First-principles data

According to TPSS, ordered In0.5Sc0.5N [Pmc21, No. 26] (keeping the InGaN2 lattice) has a m_e* of 0.36 m_0.
According to DFT-PBEsol, Fe5Pt6Co [Cmmm, No. 65] (at p = 10 GPa) has a DOS near E_F (about ±0.4 eV) of 0.844 states/eV per atom, a spin polarisation of the electronic states near the Fermi level of -30.70 % and a largest local magnetic moment (spin contribution) of 2.856 Bohr magnetons.
According to MACE-MPA-0 (machine-learned potential), Nb2Se3 [P21/m, No. 11] (biaxially strained by +3.6% in the (100) plane) has a strain energy of 20.81 meV atom⁻¹ and a mean in-plane normal stress in the tension-positive convention of 4.219 GPa.
According to AM05, La2Ru2CPb2 [C2/m, No. 12] has a DOS near E_F (about ±0.2 eV) of 0.589 states/eV per atom.